DFT results

| Compound | Symmetry | System | Theory | Cubic anharmonic force as a percentage of the harmonic force at classical thermal displacements | Percent 4-phonon contribution to τ⁻¹ of heat-carrying phonons | Percentage contribution of tunneling to thermal conductivity |
|---|---|---|---|---|---|---|
| AsSe₂ | C2 | at 300 kelvin | r2SCAN+rVV10 | 17 | 16 | 11 |